{"formula": "hexagonal MnNi3", "sg": "P63/mmc", "xc": "MEAM (force field)", "polycrystalline shear modulus in the Voigt-Reuss-Hill approximation [GPa]": 73.92, "VRH-averaged elastic modulus E [GPa]": 194.6, "second-order elastic constant C11 [GPa]": 278.1, "second-order elastic constant C12 [GPa]": 137.1, "second-order elastic constant C13 [GPa]": 109.9, "second-order elastic constant C33 [GPa]": 317.1}